First-principles data

Crystal	Symmetry	System	Theory	Result
Ge5SiN8	F-43m, #216	biaxially strained by +1.5% in the (111) plane	HSE12s	theoretical band gap 3.19 eV
WMoCo2	Cmmm	-	WC	density of states within about 0.2 eV of the Fermi level 0.648 states/eV per atom
Pb3SnSe3Te	R3m, #160	biaxially strained by -3% in the (0001) plane	GGA-PBEsol	energy relative to the unstrained cell 11.34 meV/atom; mean in-plane stress, positive in tension -2.119 GPa
InSeH	P-1, #2	using the AuSeH cell parameters	HSE	density of states within about 0.2 eV of the Fermi level 0.249 states/eV per atom